Calculated properties

Crystal; System; Theory; Remark; Result
cubic yttrium oxide; O-H pair (Oᵢ–Hᵢ), charge -1, atom: Y with 1 H at 2.12 Å and 7 O at 2.28 to 2.42 Å, 2.1 Å from the defect; HSE06 ΔSCF on r2SCAN geometries; such values missed their lab check, which had only other elements; "Y 3d XPS chemical shift vs. the equivalent site in the defect-free crystal -0.23 eV; Y 3d XPS chemical shift vs. the mean of all yttrium sites in the defect-free crystal -0.26 eV"
Zr₂Al₂O₇ in non-crystalline form; reaction Al-O + NH3 → Al-NH2 + H-O of one molecule with one Al-O bond, at one 1.96 Å bond picked as typical, with the attacked Al bonded to 5 O, and the leaving O to 1 Al and 2 Zr at angles of 102° and 139° to the bond; r2SCAN+rVV10; "a learned potential made the glass; other bonds change too; the attacked bond doesn't fully break"; "change in zero-point energy from the isolated gas molecule and empty glass to the transition state 0.15 eV; reaction-energy zero-point correction ΔZPE (free gas and pristine glass as reference) 0.17 eV"
fully OH-covered Si-face 4H-SiC(0001) surface (one OH on each surface Si); band of the umbrella of CH3 bonded to Si (3 modes per cell) at the reacting site after the step O-H* + SiMe3(NMe2) → O-SiMe3* + HNMe2, 1.0 nm² cell; r2SCAN+rVV10; "an idealized termination; the product may have lower forms"; "harmonic freq. (intensity-weighted avg.) 1266 cm-1; ν̃_harm with H replaced by ²H 1002 cm-1"
hydrolysis of the Si–Br bond in Si(SiH₃)₃–Br (a cluster model of halogen-etched silicon) in aqueous solution; 3 further explicit waters, in pure water, associative path; ωB97M-V/SMD//B3LYP-D4; this method missed its lab check; "Gibbs energy change ΔG for forming the prereaction complex from the separated reactants at 25 °C 18.7 kJ mol⁻¹; ΔG of the adduct intermediate with respect to the separate reactants at 25 °C 8.9 kJ mol⁻¹; ΔG_TS2 (Si-Br breaking + H transfer, T = 25 °C, relative to the free reactants) 14.9 kJ mol⁻¹; Gibbs free energy of the product complex relative to the separated reactants at 25 °C 3.7 kJ mol⁻¹"
amorphous SiO₂ with 4.1 OH per 100 Å² of surface; "tetrakis(dimethylamido)hafnium adsorbed on a full inhibitor layer of pivalic acid (bound by tBuCOOH + OH* → C5H9O2* + H2O; 2.8 per nm²), less one molecule per cell,, 1.45 nm² cell"; transition-state theory on optB88-vdW//r2SCAN+rVV10; "not checked against measurements; one patch of a glass that a learned potential made; the slab has a lower form; with estimated vibrations"; "Arrhenius activation energy of molecular desorption at 250 °C 1.21 eV; log10 of the molecular desorption rate constant in s⁻¹ at 150 °C 4.7; log10 of the molecular desorption rate constant in s⁻¹ at 250 °C 7.5; log10 of the molecular desorption rate constant in s⁻¹ at 350 °C 9.3"
the asymmetric 19.1° tilt grain boundary about [111], (-1 5 -4)/(-1 2 -1) in fcc Rh; -; DFT (PBEsol); not checked against measurements; excess energy of the grain boundary per unit area 1.78 J m⁻²
reduced-density amorphous InGaZnO₄ (ρ = 4.75 g cm⁻³); "In atom (neighbours O at 2.09, 2.10, 2.11, 2.12 and 2.15 Å; nearest metal Zn at 2.97 Å; 4.78 Å from the defect) at an O vacancy (charge +1; the missing O was bonded to 1 In and 2 Zn; nearest metals In at 1.9 Å, Zn at 2.4 Å, Zn at 2.7 Å, Ga at 3.2 Å and Ga at 3.4 Å)"; LAK on r2SCAN geometries; "a learned potential made the glass; this form is never the stable one in HSE06"; "s contribution to the local spin moment in the PAW sphere 0.005 electrons; p-electron spin moment of the atom within its PAW sphere 0.000 electrons; d-orbital spin population in the atom's PAW sphere 0.000 electrons"
amorphous Ga2O3; "O atom (bonded to 3 Ga; 3.62 Å from the defect) at interstitial H (charge -1; as a hydroxyl; nearest metals Ga at 2.5 Å, Ga at 2.5 Å, Ga at 2.6 Å, Ga at 2.7 Å and Ga at 2.7 Å)"; r2SCAN meta-GGA; "not checked against measurements; a learned potential made the glass; metals trap two of the electrons, and in HSE06 such forms are almost never as stable as charge +1; includes a lasting rearrangement of the glass; without the cell's charged background, about 0.2 eV higher per unit of positive charge; with the core hole its sign may differ"; "initial-state ΔBE(O 1s) vs. the O mean in the defect-free film -0.01 eV; O 1s binding energy shift in the initial-state approximation, relative to the same atom without the defect 0.12 eV"
amorphous HfO₂ with 6.7 OH per 100 Å² of surface; reaction O-H* + EtI → O-C2H5* + HI (EtI = iodoethane), 1.19 nm² cell; r2SCAN+rVV10; "this method missed its lab check on barriers; one patch of a glass that a learned potential made; the saddle may be that of another motion"; "activation energy from the adsorbed state 1.05 eV; transition-state level, with the zero of energy at the separated reactants 0.21 eV; largest step barrier relative to a minimum on the path 1.29 eV"
rutile SnO2; Er on Sn's site, charge -1; r2SCAN meta-GGA; -; "d(Er–O) for the 2 closest O atoms 2.17 Å; spring constant along the Er–O axis for each of the 2 nearest O atoms 6.3 eV/Å²; d(Er–O) for the 3rd–6th nearest O atoms 2.20 Å; Er–O stretching force constant for the 3rd to 6th nearest O atoms 5.5 eV/Å²"
the gas-phase reaction MoF6 + Si(NH2)(OSiH3)3 → Mo(NH2)F5 + SiF(OSiH3)3; "second reactant: a molecular model of an amino group on oxide; surface modeled: silicon oxynitride"; PW6B95-D3(BJ)//ωB97X-D3(BJ); not checked against measurements; Δ_rH(298 K) -63.0 kJ mol⁻¹
the gas-phase reaction H2O + SiF(OSiH3)3 → HF + Si(OH)(OSiH3)3; "second reactant: a molecular model of a fluoride; surface modeled: silica"; ωB97M-V//ωB97X-D3(BJ); not checked against measurements; 298 K activation enthalpy for the singlet channel measured from the separated-reactant asymptote 97.8 kJ mol⁻¹